C interstitial at the asymmetric 70° (10 6̄ 4̄ 1)/(8 6̄ 2̄ 9̄) grain boundary in hcp Ru, rank 49 among 94 sites, lowest MLIP energy first, solute density 0.99 nm⁻² by r2SCAN (remark: not checked against measurements) => segregation energy relative to the most stable bulk Ru site (negative = bound) -0.43 eV
Al3Sc (Pm-3m), free-standing 0.95 nm diameter [110] nanowire, 24 atoms per repeat, as Al18Sc6, 300 K, current along the wire by RPBE on rescaled r²SCAN geometries (remark: not checked against measurements) => ballistic conductance for a Fermi level shift of -0.2 eV 3.43 G₀, ballistic conductance for a Fermi level shift of -0.1 eV 5.69 G₀, ballistic conductance for a Fermi level shift of +0.1 eV 3.19 G₀, ballistic conductance for a Fermi level shift of +0.2 eV 4.27 G₀
am-InGaZnO₄, O atom (bonded to 2 In and 1 Ga; 3.02 Å from the defect) at interstitial H (charge -1; as a hydroxyl; nearest metals Ga at 2.4 Å, Ga at 2.4 Å, Zn at 2.6 Å, Zn at 3.1 Å and Zn at 3.1 Å) by HSE06 on r²SCAN geometries (remark: such values missed their lab check; a learned potential made the glass; metals trap two of the electrons, and in HSE06 such forms are almost never as stable as charge +1; includes a lasting rearrangement of the glass) => ¹⁷O quadrupolar coupling constant C_Q 5.57 MHz
IrO₂ adsorbate on Ir(211) by r²SCAN+rVV10//rev-vdW-DF2 (remark: the same calculation in rev-vdW-DF2 missed its lab check) => chemisorption or physisorption energy (negative if bound) -6.03 eV, E_form (ref. Ir(s), H₂O(g), H₂(g)) 0.83 eV
methylated silica glass (SiCOH) with three Si atoms for every two methyl groups (simulation cell Si₂₇C₁₈O₄₅H₅₄), reaction Si-CH3 + NH3 → Si-NH2 + CH4 of one molecule with one Si-CH3 bond, for one representative 1.84 Å Si–C bond, attacked Si coordinated by 3 O and 1 C, leaving C by 3 H and 1 Si, at 109°, 111° and 113° to the breaking bond by r²SCAN+rVV10 (remark: this method missed its lab check on reaction energies; the glass is a bond-switching model) => G(products) − G(reactants) at 25 °C with the by-product in the gas phase and each gas at 1 bar -0.70 eV, G(products) − G(reactants) at 400 °C with the by-product in the gas phase and each gas at 1 bar -0.66 eV, G(products) − G(reactants) at 900 °C with the by-product in the gas phase and each gas at 1 bar -0.62 eV
W(110)-mediated dissociation WO(N(CH₃)₂)_ad → W(N(CH₃)₂)_ad + O_ad by r²SCAN+rVV10//rev-vdW-DF2 (remark: the same calculation in rev-vdW-DF2 missed its lab check) => transition-state energy relative to the adsorbed reactant 1.21 eV
RuCl₂(CO)₃ + AlCl₂ → RuCl(CO)₃ + AlCl₃ reaction with all species adsorbed on Al-terminated RuAl(100) by rev-vdW-DF2 (remark: this method missed its lab check; no saddle, as the path falls straight to the products) => energy of the highest point on the proposed path relative to the reactants adsorbed separately 0.06 eV
otherwise Cl-passivated Si(001)-(2 × 1) surface, reaction PCl3(g) → PCl2* + Cl* (dissociative adsorption) at the two atoms of one dimer (bare Si and bare Si), 2.36 nm² supercell by r²SCAN+rVV10 (remark: its k-points omit Γ, so the gap may be too wide) => position of the slab's highest filled level on the vacuum scale prior to the reaction step -6.06 eV, slab ε_LUMO referenced to the vacuum level (before reaction) -4.90 eV
(CH₃)₃CN-covered Si-terminated TaSi₂(101̄2), surface cell area 1.53 nm² by RPBE//rev-vdW-DF2 (remark: not checked against measurements) => Ē_f per adsorbate (θ = 0.7 nm⁻², zero of energy: CH₄(g), NH₃(g), H₂(g)) 3.51 eV, Ē_f per adsorbate (θ = 1.3 nm⁻², zero of energy: CH₄(g), NH₃(g), H₂(g)) 3.49 eV, Ē_f per adsorbate (θ = 2.0 nm⁻², zero of energy: CH₄(g), NH₃(g), H₂(g)) 3.55 eV, Ē_f per adsorbate (θ = 2.6 nm⁻², zero of energy: CH₄(g), NH₃(g), H₂(g)) 3.68 eV, Ē_f per adsorbate (θ = 3.3 nm⁻², zero of energy: CH₄(g), NH₃(g), H₂(g)) 3.97 eV, Ē_f per adsorbate (θ = 3.9 nm⁻², zero of energy: CH₄(g), NH₃(g), H₂(g)) 4.38 eV
HfZrO₄ (Pc), Pt_Hf defect, total magnetic moment 0 μB for q = 0 and 1 μB for q = -1 by r²SCAN + one-dimensional multiphonon theory with HSE06 coupling (remark: from an extrapolated curve; such values missed their lab check badly, and real capture can be far faster) => direct multiphonon electron capture cross-section at 300 K, charge state 0 2.4e-16 cm²
a-Si₃N₄ with 4.3 NH₂/nm² and 4.3 NH/nm², reaction MoOF4 → MoOF3* + F*, 1.16 nm² supercell by r²SCAN+rVV10 (remark: its edge-sharing tetrahedra may be unusually reactive; one patch of a glass that a learned potential made; other bonds change too; the slab has a lower form) => length of the new F-Si bond in the product 1.61 angstrom
loss of one H atom from adsorbed CCHC(C)O to the Mo(110) surface, leaving CCC(C)O* and H* by rev-vdW-DF2 (remark: this method missed its lab check) => transition-state energy relative to the adsorbed reactant 1.00 eV
gaseous Ti(NMe2)(OH)2⁻, anion of: (dimethylamido)dihydroxotitanium by ωB97M-V//ωB97X-D3(BJ) (remark: a ground state's spin is unsure) => multiplicity of the most stable spin state 1
CH₃CHCHC* → CH₃CCHC* + H* on Al/Ir-terminated IrAl(110) by harmonic transition-state theory on optB88-vdW//rev-vdW-DF2 (remark: the same calculation in rev-vdW-DF2 missed its lab check on barriers) => base-10 logarithm of the forward reaction rate constant in s⁻¹ at 200 °C 3.9, base-10 logarithm of the forward reaction rate constant in s⁻¹ at 300 °C 5.6, base-10 logarithm of the forward reaction rate constant in s⁻¹ at 400 °C 6.8, log10 kb (s⁻¹ per site, unit coverages) at 300 °C 4.0
gas-phase ion-pair formation e⁻ + BCpCl2 → BCl2⁺ + Cp⁻ + e⁻ by B2GP-PLYP-D3(BJ)//ωB97X-D3(BJ) (remark: not checked against measurements) => thermodynamic threshold energy at 0 K 9.11 eV
a-InGaZnO (In:Ga:Zn = 1:4:1), In atom (neighbours O at 2.04, 2.08, 2.15, 2.19 and 2.38 Å; nearest metal Ga at 3.11 Å; 4.35 Å from the defect) at an O vacancy (charge +1; the missing O was bonded to 1 In and 2 Ga; nearest metals Ga at 1.8 Å, Ga at 1.9 Å, In at 2.2 Å, Ga at 3.0 Å and Ga at 3.2 Å) by HSE06 on r²SCAN geometries (remark: not checked against measurements; a learned potential made the glass; this method's Ga and In couplings were 30 to 70% too small in two measured radicals; the isotropic part lacks core polarization; this form is never the stable one in HSE06) => isotropic hyperfine parameter a for In-115 63.4 MHz, ¹¹⁵In A-tensor principal value (smallest by absolute value) 62.3 MHz, middle eigenvalue of the In-115 hyperfine matrix (ordered by magnitude) 62.9 MHz, ¹¹⁵In hyperfine coupling tensor principal component (largest in magnitude) 65.0 MHz
Ru on Hf's site in a stack of amorphous HfO2 between Ru(0001) electrodes, 2.1 Å from the outermost atomic plane of the electrode at interface 1, coordinated by 5 O and 3 Ru, 10.5×10¹³ cm⁻² by r2SCAN (remark: one site in one model; includes another atom's leaving its site; another form of the defect shifts it differently; includes a wider rearrangement of the stack; only its sign was checked against measurements) => shift in electron barrier height (positive if the EWF increases) 0.27 eV
amorphous In-Ga-Zn oxide (In:Ga:Zn = 1:2:1), Zn atom (neighbours O at 1.93, 1.99, 2.05 and 2.08 Å; nearest metal Ga at 2.88 Å; 2.45 Å from the defect) at interstitial H (charge +1; as a hydroxyl; nearest metals Ga at 2.4 Å, Ga at 2.4 Å, Zn at 2.4 Å, Ga at 2.7 Å and Zn at 2.8 Å) by r2SCAN (remark: such values missed their lab check; a learned potential made the glass) => zinc-67 quadrupolar coupling C_Q -18.2 MHz, quadrupole asymmetry parameter η 0.77
the gas-phase ligand exchange GaF3 + BH3 → GaHF2 + BH2F by PW6B95-D3(BJ)//ωB97X-D3(BJ) (remark: not checked against measurements) => 298 K enthalpy of the transition structure for elementary step 2 of 2 on the singlet PES relative to infinitely separated reactants -104.3 kJ mol⁻¹
GaN (P6₃mc), B4 structure, fully relaxed (pure) shear in the (112̄2)[1̄1̄23] system by RPBE => true stress in shear at 21% strain 17.6 GPa, true stress in shear at 24.5% strain 18.6 GPa, true stress in shear at 28% strain 18.8 GPa, true stress in shear at 31.5% strain 18.1 GPa
reaction AlH(iPr-amd)* → Al(iPr-amd)* + H* on Cu(111), iPr-amd: N,N'-diisopropylacetamidinate by optB88-vdW//rev-vdW-DF2 (remark: this method puts whole depositions too far uphill) => surface reaction energy ΔE, each adsorbate in its own cell -0.03 eV
gaseous Rh(acac)⁻, doublet, anion of: (acetylacetonato)rhodium by PBE0-D3(BJ)//ωB97X-D3(BJ) (remark: a ground state's spin is unsure) => electronic energy difference E(quartet) − E(doublet) 0.02 eV
unsupported 6-cation-layer slab model of the rutile (P42/mnm) SnO₂ (101) surface, 1 × (2 N replacing 3 O) per surface in a 27 Å² cell by r²SCAN on r²SCAN+rVV10 geometries (remark: not checked against measurements) => surface formation energy (mean of both faces, relative to the crystal and free NH3 and H2O at 0 K) 4.24 J/m2, energy relative to the bulk rutile (P42/mnm) phase and free NH3 and H2O at 0 K 1198.7 meV per cation, reaction energy per 3 O replaced by 2 N in the bare film, consuming NH₃ and releasing H₂O (negative if favorable) 4.269 eV, magnitude of the vacuum-level offset between the two faces 0.00 eV
the reaction Ti(CH3CH(CH3)O)4* → Ti(CH3CH(CH3)O)3(CH3C(CH3)O)* + H* on Al-terminated Al3Ti(110) by RPBE//rev-vdW-DF2 => transition-state energy relative to the adsorbed reactant 1.80 eV, transition-state energy relative to the gas-phase reactant 1.47 eV